Simulation summary

When C14H10N2OS in Pc is calculated with r²SCAN+rVV10, the electrons per atom (filled shells, C 2p) is 2.7, the band centre from the valence band top (filled shells, C 2p) is -5.10 eV, the electrons per atom (filled shells, H 1s) is 0.7, the band centre from the valence band top (filled shells, H 1s) is -6.20 eV, the electrons per atom (filled shells, O 2p) is 4.6 and the band centre from the valence band top (filled shells, O 2p) is -5.12 eV.
When Tl2Ba2AgO6 in C2/m is calculated with r²SCAN, the electrons per atom (filled shells, Ba 5p) is 5.9, the band centre from the Fermi level (filled shells, Ba 5p) is -12.40 eV, the electrons per atom (filled shells, O 2p) is 4.9 and the band centre from the Fermi level (filled shells, O 2p) is -3.59 eV.
When TbNiGe in Pnma is calculated with r²SCAN, the electrons per atom (filled shells, Tb 5d) is 2.2, the band centre from the Fermi level (filled shells, Tb 5d) is -2.60 eV, the electrons per atom (filled shells, Ni 3d) is 8.8, the band centre from the Fermi level (filled shells, Ni 3d) is -1.80 eV, the electrons per atom (filled shells, Ge 4s) is 1.4 and the band centre from the Fermi level (filled shells, Ge 4s) is -8.89 eV.
When Ca2CoNi2As3 in Immm is calculated with r²SCAN, the electrons per atom (filled shells, Co 3d) is 8.0, the band centre from the Fermi level (filled shells, Co 3d) is -1.85 eV, the electrons per atom (filled shells, Ni 3d) is 9.0, the band centre from the Fermi level (filled shells, Ni 3d) is -1.79 eV, the electrons per atom (filled shells, As 4s) is 1.7 and the band centre from the Fermi level (filled shells, As 4s) is -11.75 eV.
We ran r²SCAN on HfPt5Sb in P4/mmm and found that its electrons per atom (filled shells, Hf 5d) is 2.9, its band centre from the Fermi level (filled shells, Hf 5d) is -4.33 eV, its electrons per atom (filled shells, Pt 5d) is 9.0, its band centre from the Fermi level (filled shells, Pt 5d) is -3.95 eV, its electrons per atom (filled shells, Sb 5s) is 1.6 and its band centre from the Fermi level (filled shells, Sb 5s) is -10.72 eV.
When ScCo4Sn in F-43m is calculated with r²SCAN, the electrons per atom (filled shells, Sn 5p) is 3.3 and the band centre from the Fermi level (filled shells, Sn 5p) is -3.88 eV.
We ran r²SCAN on Y5GaSi2 in I4/mcm and found that its electrons per atom (filled shells, Y 4d) is 2.0, its band centre from the Fermi level (filled shells, Y 4d) is -1.83 eV, its electrons per atom (filled shells, Ga 4s) is 1.2, its band centre from the Fermi level (filled shells, Ga 4s) is -6.23 eV, its electrons per atom (filled shells, Ga 4p) is 2.8 and its band centre from the Fermi level (filled shells, Ga 4p) is -1.51 eV.
We ran r²SCAN+U on Tl3UI7 in P1 and found that its electrons per atom (filled shells, Tl 6s) is 2.0, its band centre from the valence band top (filled shells, Tl 6s) is -3.98 eV, its electrons per atom (filled shells, Tl 6p) is 0.9, its electrons per atom (filled shells, U 6d) is 2.3, its electrons per atom (filled shells, U 5f) is 2.8 and its band centre from the valence band top (filled shells, U 5f) is -1.01 eV.
We ran r²SCAN on HfZrGa in Fmmm and found that its electrons per atom (filled shells, Hf 5d) is 2.9, its band centre from the Fermi level (filled shells, Hf 5d) is -1.20 eV, its electrons per atom (filled shells, Zr 4d) is 3.1, its band centre from the Fermi level (filled shells, Zr 4d) is -1.14 eV, its electrons per atom (filled shells, Ga 4s) is 1.1 and its band centre from the Fermi level (filled shells, Ga 4s) is -6.47 eV.
When LaAu8Al2 in P-1 is calculated with r²SCAN, the electrons per atom (filled shells, La 5d) is 2.3, the band centre from the Fermi level (filled shells, La 5d) is -3.35 eV, the electrons per atom (filled shells, La 4f) is 0.2, the band centre from the Fermi level (filled shells, La 4f) is -2.69 eV, the electrons per atom (filled shells, Au 5d) is 9.7 and the band centre from the Fermi level (filled shells, Au 5d) is -4.97 eV.
We ran r²SCAN on Pb2HgNpO6 in R3 and found that its electrons per atom (filled shells, Np 6d) is 1.7, its band centre from the valence band top (filled shells, Np 6d) is -3.98 eV, its electrons per atom (filled shells, Np 5f) is 3.6, its band centre from the valence band top (filled shells, Np 5f) is -1.48 eV, its electrons per atom (filled shells, O 2p) is 4.7 and its band centre from the valence band top (filled shells, O 2p) is -2.47 eV.
We ran r²SCAN+rVV10 on K3CmAs2S8 in C2/c and found that its electrons per atom (filled shells, K 3p) is 6.0, its band centre from the valence band top (filled shells, K 3p) is -12.87 eV, its electrons per atom (filled shells, Cm 6d) is 1.8, its electrons per atom (filled shells, Cm 5f) is 7.1, its band centre from the valence band top (filled shells, Cm 5f) is -2.33 eV and its electrons per atom (filled shells, As 4s) is 1.4.
When KSbClF3 in Pbca is calculated with r²SCAN, the electrons per atom (filled shells, Cl 3p) is 5.6, the band centre from the valence band top (filled shells, Cl 3p) is -0.93 eV, the electrons per atom (filled shells, F 2p) is 5.6 and the band centre from the valence band top (filled shells, F 2p) is -3.58 eV.
We ran r²SCAN on Pa2CmO6 in P-3m1 and found that its electrons per atom (filled shells, Cm 5f) is 7.1, its band centre from the Fermi level (filled shells, Cm 5f) is -3.36 eV, its electrons per atom (filled shells, O 2p) is 4.7 and its band centre from the Fermi level (filled shells, O 2p) is -5.59 eV.
We ran r²SCAN on GeNb2O6 in C2/c and found that its electrons per atom (filled shells, O 2p) is 4.8 and its band centre from the valence band top (filled shells, O 2p) is -3.54 eV.
When CaZnO2 in Pna21 is calculated with r²SCAN, the electrons per atom (filled shells, Zn 3d) is 10, the band centre from the valence band top (filled shells, Zn 3d) is -4.23 eV, the electrons per atom (filled shells, O 2p) is 5.4 and the band centre from the valence band top (filled shells, O 2p) is -1.77 eV.
We ran r²SCAN+rVV10 on La5ZnSe4 in I4/mmm and found that its electrons per atom (filled shells, La 5d) is 2.2, its band centre from the Fermi level (filled shells, La 5d) is -2.63 eV, its electrons per atom (filled shells, La 4f) is 0.2, its band centre from the Fermi level (filled shells, La 4f) is -2.26 eV, its electrons per atom (filled shells, Zn 3d) is 9.9 and its band centre from the Fermi level (filled shells, Zn 3d) is -7.24 eV.
We ran r²SCAN on La2RhIrGe2 in Pmc21 and found that its electrons per atom (filled shells, Ir 5d) is 8.0, its band centre from the Fermi level (filled shells, Ir 5d) is -2.66 eV, its electrons per atom (filled shells, Ge 4s) is 1.4, its band centre from the Fermi level (filled shells, Ge 4s) is -8.90 eV, its electrons per atom (filled shells, Ge 4p) is 2.7 and its band centre from the Fermi level (filled shells, Ge 4p) is -3.02 eV.
When Zr2PdCu3Al2 in P3m1 is calculated with r²SCAN, the electrons per atom (filled shells, Al 3p) is 2.6 and the band centre from the Fermi level (filled shells, Al 3p) is -2.94 eV.
We ran r²SCAN on BaGeF in R-3m and found that its electrons per atom (filled shells, F 2p) is 5.7 and its band centre from the Fermi level (filled shells, F 2p) is -6.36 eV.
When Cu6ZnGe in P-6m2 is calculated with r²SCAN, the electrons per atom (filled shells, Cu 3d) is 9.8, the band centre from the Fermi level (filled shells, Cu 3d) is -3.39 eV, the electrons per atom (filled shells, Zn 3d) is 10, the band centre from the Fermi level (filled shells, Zn 3d) is -7.77 eV, the electrons per atom (filled shells, Ge 4s) is 1.6 and the band centre from the Fermi level (filled shells, Ge 4s) is -9.41 eV.
We ran r²SCAN+rVV10 on caesium hexachloroosmate(IV) in Fm-3m and found that its electrons per atom (filled shells, Cs 5p) is 6.0, its band centre from the valence band top (filled shells, Cs 5p) is -7.42 eV, its electrons per atom (filled shells, Os 5d) is 6.0, its band centre from the valence band top (filled shells, Os 5d) is -3.54 eV, its electrons per atom (filled shells, Cl 3p) is 5.5 and its band centre from the valence band top (filled shells, Cl 3p) is -3.23 eV.
When Ga3AlP4 in P-43m is calculated with r²SCAN, the electrons per atom (filled shells, Ga 4s) is 1.0, the band centre from the valence band top (filled shells, Ga 4s) is -7.07 eV, the electrons per atom (filled shells, Ga 4p) is 1.9, the electrons per atom (filled shells, Al 3p) is 1.7, the electrons per atom (filled shells, P 3p) is 3.8 and the band centre from the valence band top (filled shells, P 3p) is -2.88 eV.
When Sc8InAl2 in Immm is calculated with r²SCAN, the electrons per atom (filled shells, Al 3p) is 2.9 and the band centre from the Fermi level (filled shells, Al 3p) is -1.88 eV.